Calculated properties

Ag2HfSiO5 (space group Pna2_1) was studied in r²SCAN, where its magnetic moment equals 0.00 μB/atom.
Within PBEsol+DMFT at 600 K with a fixed double counting, paramagnetic, Hf4Fe4Ge3Si4 (space group I4/mmm) (double counting: fixed, kelvin: 600) is found to have a paramagnet's gap by DMFT of 0.0 eV, a mass enhancement by DMFT of 1.70, an electronic heat capacity coefficient γ by DMFT, per formula unit of 64.7 mJ/(mol K²), a paramagnet's largest lasting local moment along one axis by DMFT of 0.60 μB and a largest instantaneous local moment along one axis by DMFT of 1.80 μB.
Experimentally, GeS2 (amorphous) has a bulk modulus of 13.5 GPa. GeS2 (space group Cmcm) was studied in r²SCAN, where its bulk modulus equals 55 GPa.
Within r²SCAN+rVV10, Sc2Au3P4 (space group P-1) is found to have a formation energy of -0.71 eV/atom.
PdRu2O4 (space group Ima2) was studied in r²SCAN, where its theoretical band gap equals 0.00 eV.
Within r²SCAN, HfMo2O6 (space group P2_1/c) is found to have a volume of 11.4 Å³/atom.
Within r²SCAN+U, NiIn2O5 (space group P21/c) is found to have a formation energy of -1.27 eV/atom.
Within r²SCAN, Fe8Be8AlSi7 (space group I4mm) is found to have a magnetic moment of 0.00 μB/atom.
TmSc3O6 (space group I2_12_12_1) was studied in r²SCAN, where its volume equals 12.4 Å³/atom.
Within r²SCAN, Tb2Er2Fe2NiCuC4 (space group P-4m2) is found to have a shear modulus of 63 GPa and a Young's modulus of 162 GPa.
Within r²SCAN, VMo (space group Fd-3m) is found to have a bulk modulus of 235 GPa.
Pt2WO5 (space group Pm) was studied in r²SCAN, where its magnetic moment equals 0.00 μB/atom.
NaBiMgIrO6 (space group R3) was studied in HSE, where its volume equals 12.0 Å³/atom.
Sr2AlS3 (space group P2_1) was studied in r²SCAN, where its volume equals 26.5 Å³/atom.
Within r²SCAN, Nb3Mo2C (space group C2/m) is found to have a volume of 15.2 Å³/atom.
Ag3B2 (space group P4/mmm) was studied in r²SCAN, where its volume equals 13.9 Å³/atom.
L12 TiZn3 was studied in r²SCAN, where its theoretical band gap equals 0.00 eV.
TaMn2B4 (space group Immm) was studied in r²SCAN, where its formation energy equals -0.60 eV/atom.
The (110) surface of Fe3CoAl4 (space group P4/mmm) was studied in r²SCAN, where its work function equals 4.64 eV.
Within PBEsol+DMFT at 600 K with a fixed double counting, paramagnetic, Mn2CuAl3 (space group P4/mmm) (double counting: fixed, bands: pbesol, kelvin: 600) is found to have a paramagnet's gap by DMFT of 0.0 eV, a paramagnet's largest lasting local moment along one axis by DMFT of 2.56 μB and a largest instantaneous local moment along one axis by DMFT of 2.96 μB.
Within r²SCAN+rVV10, CdSn2As (space group P-3m1) is found to have a formation energy of -0.07 eV/atom.
ZrMn3Rh4Ga2 (space group R-3m) was studied in r²SCAN, where its magnetic moment equals 0.54 μB/atom.
Y4Pd3O9 (space group P-3c1) was studied in the learned potential PET-MAD, at its own relaxed structure and not DFT's, where its volume in a learned potential, at its own relaxed structure equals 14.83 Å³ per atom, its formation energy in a learned potential, at its own relaxed structures equals -2.562 eV per atom and its energy above rivals in a learned potential, at its own relaxed structures equals 98 meV per atom.
CuSi2O5 (space group C2/m) was studied in r²SCAN+U+rVV10, where its formation energy equals -2.46 eV/atom.
Sc4TiN4 (space group I4/m) was studied in r²SCAN, where its shear modulus equals 124 GPa and its Young's modulus equals 301 GPa.
Within r²SCAN, YFe4Ga8 (space group I4/mmm) is found to have a formation energy of -0.24 eV/atom.
Within r²SCAN, a (111) slab of NbV5Au2 (space group P-4m2) is found to have a work function of 4.06 eV.
The (01-12) surface of MnFe6In3GaTiO18 (space group P3) was studied in r²SCAN+U, where its surface energy equals 1.28 J/m2.
A (211) slab of Ca4MgPdSi2 (space group I4/mcm) was studied in r²SCAN, where its work function equals 2.48 eV.
Within r²SCAN, ZnGa2SnN4 (space group Pmn21) is found to have a volume of 12.4 Å³/atom.
Within r²SCAN+U, Ti6VTc3O20 (space group I4_1md) (remark: not an altermagnet) is found to have a spin polarisation of a current along its best direction of 0.00 %, a largest altermagnetic splitting of 0.00 eV and a mean altermagnetic splitting of 0.000 eV.
Within r²SCAN+U, ZnFeO2 (space group Cm) is found to have a volume of 12.1 Å³/atom.